gamma-Ta2Ba4O9 [P6_3/m, hexagonal], point defect La_{Ba} (site 3 of 3), 1 in 8 by PBEsol (remark: doubtful) => net spin magnetic moment per cell 0.247 μ_B, highest spin moment of any atom 0.021 μ_B
LuScSi2O7 [C2], neutral H interstitial, 33-atom cell by r2SCAN (remark: doubtful) => net spin magnetic moment per cell 0.956 μ_B
zinc-blende GaAs [F-43m], Fe substituting for Ga, 1 in 16 by HSE06 (remark: doubtful) => net spin magnetic moment per cell 5 μ_B
TiPbO3 [Pmm2, orthorhombic], point defect P_{O} (site 1 of 3), under +0.75% of biaxial strain in the (100) plane, 1 in 18 by PBEsol (remark: doubtful: the moment doesn't fit the electron count, so bands are partly filled on this k-mesh) => net spin magnetic moment per cell 0.841 μ_B, highest spin moment of any atom 0.233 μ_B
Zn5Mg3O8 [Pm, monoclinic], neutral point defect V_{Mg} (site 3 of 3), 32-atom cell by PBE => net spin magnetic moment per cell 1.957 μ_B, highest spin moment of any atom 0.313 μ_B
VNbO4 [P21], neutral O vacancy (site 3 of 4), 36-atom cell by HSE06 => net spin magnetic moment per cell 14 μ_B, highest spin moment of any atom 1.537 μ_B
MgZnSe2 [R-3m], neutral Zn vacancy, 28-atom cell by LDA => net spin magnetic moment per cell 0.002 μ_B, highest spin moment of any atom 0.000 μ_B
ZnK4P2 [R-3m, rhombohedral], neutral point defect V_{K} (10-fold site), 28-atom cell by PBEsol+D3 => net spin magnetic moment per cell 0.997 μ_B, highest spin moment of any atom 0.136 μ_B
GaSe, neutral point defect V_{Ga} in a sheet, 36-atom cell by PBEsol+D3 (remark: doubtful) => net spin magnetic moment per cell 0.008 μ_B, highest spin moment of any atom 0.000 μ_B
stishovite (SiO2), neutral point defect V_{Si}, 48-atom cell by PBEsol+D3(BJ) (remark: doubtful: the moment doesn't fit the electron count, so bands are partly filled on this k-mesh) => net spin magnetic moment per cell 2.967 μ_B, highest spin moment of any atom 0.252 μ_B
willemite-II Si3N4 [I-43d], C substituting for N, 12.5% C by PBE (remark: doubtful) => net spin magnetic moment per cell 0.200 μ_B, highest spin moment of any atom 0.047 μ_B
B2 RhSc, neutral point defect V_{Rh}, 32-atom cell by r2SCAN (remark: doubtful) => net spin magnetic moment per cell 1.074 μ_B
tsumoite (BiTe), point defect P_{Te} (site 2 of 3), 1 in 18 by PBE+D3(BJ) (remark: doubtful) => net spin magnetic moment per cell 0.353 μ_B, highest spin moment of any atom 0.022 μ_B
spinel In2CdO4 [Fd-3m, cubic], neutral point defect V_{Cd}, 28-atom cell by PBE+D3(BJ) => net spin magnetic moment per cell 2 μ_B, highest spin moment of any atom 0.522 μ_B
SiGe [P1], neutral Si vacancy (site 4 of 4), 32-atom cell by mBJ (remark: doubtful) => net spin magnetic moment per cell 0.277 μ_B, highest spin moment of any atom 0.076 μ_B
Ge3Si3N8 [Imm2, orthorhombic], point defect Al_{Si} (6-fold site), 1 in 6 by revPBE (remark: doubtful: the moment doesn't fit the electron count, so bands are partly filled on this k-mesh) => net spin magnetic moment per cell 0.812 μ_B, highest spin moment of any atom 0.033 μ_B
GeCrTe3, point defect Sb_{Ge} in a sheet, 1 in 6 by PBEsol => net spin magnetic moment per cell 17 μ_B, highest spin moment of any atom 2.729 μ_B
gaspéite (NiCO3), point defect Cr_{Ni}, 1 in 8 by PBE (remark: doubtful: the moment doesn't fit the electron count, so bands are partly filled on this k-mesh) => net spin magnetic moment per cell 1.694 μ_B, highest spin moment of any atom 2.949 μ_B
SiC3 [R3m, rhombohedral], point defect N_{C} (next to 3 C and 1 Si), under -0.75% of biaxial strain in the (0001) plane ({111} on the underlying cubic axes), 1 in 21 by PBEsol => net spin magnetic moment per cell 0.969 μ_B, highest spin moment of any atom 0.304 μ_B
lonsdaleite (C), neutral point defect H_{i}, 72-atom cell by PBEsol => net spin magnetic moment per cell 1 μ_B, highest spin moment of any atom 0.132 μ_B
AlGaN2 [Cm, monoclinic], point defect C_{N} (site 2 of 6), 1 in 12 by PBEsol (remark: doubtful) => net spin magnetic moment per cell 0.256 μ_B, highest spin moment of any atom 0.061 μ_B
M'-TaYO4 [P2/c, monoclinic], point defect N_{O} (4-fold site), 12.5% N by mBJ => net spin magnetic moment per cell 1 μ_B, highest spin moment of any atom 0.538 μ_B
ZrHfO4 [Pmn2_1, orthorhombic], neutral point defect V_{Zr}, 24-atom cell by LDA => net spin magnetic moment per cell 4 μ_B, highest spin moment of any atom 0.789 μ_B
Al6PAs3Sb2 [Pmm2, orthorhombic], neutral point defect V_{As} (site 2 of 3), 24-atom cell by HSE06 (remark: doubtful) => net spin magnetic moment per cell 0.000 μ_B, highest spin moment of any atom 0.000 μ_B
La4Se3O4 [Amm2, orthorhombic], point defect P_{Se} (13-fold site), 1 in 9 by PBEsol (remark: doubtful) => net spin magnetic moment per cell 0.333 μ_B, highest spin moment of any atom 0.060 μ_B
Hg2SiO4 [Fddd, orthorhombic], point defect Sb_{Si}, 1 in 4 by vdW-DF-cx (remark: doubtful) => net spin magnetic moment per cell 0.136 μ_B, highest spin moment of any atom 0.012 μ_B
GaP, neutral point defect V_{Ga}, 32-atom cell by PBE (remark: doubtful: the moment doesn't fit the electron count, so bands are partly filled on this k-mesh) => net spin magnetic moment per cell 1.834 μ_B, highest spin moment of any atom 0.159 μ_B
rocksalt ZnO [Fm-3m, cubic], point defect Cu_{Zn}, 1 in 16 by PBEsol (remark: doubtful) => net spin magnetic moment per cell 1 μ_B, highest spin moment of any atom 0.558 μ_B
NbAlO4 [I-4m2, tetragonal], neutral point defect Al_{Nb}, 30-atom cell by mBJ => net spin magnetic moment per cell 2 μ_B, highest spin moment of any atom 0.775 μ_B
AlTiO3 [R-3, rhombohedral], point defect Zr_{Ti}, 1 in 8 by HSE03 => net spin magnetic moment per cell 8 μ_B, highest spin moment of any atom 0.898 μ_B
Hf3ZrO8 [P-4m2], neutral Hf vacancy (site 1 of 2), 48-atom cell by r2SCAN => net spin magnetic moment per cell 4 μ_B, highest spin moment of any atom 0.636 μ_B
Li2SrHfGe2 [P-62m], neutral Sr vacancy, 36-atom cell by PBEsol (remark: doubtful: the moment doesn't fit the electron count, so bands are partly filled on this k-mesh) => net spin magnetic moment per cell 0.812 μ_B, highest spin moment of any atom 0.178 μ_B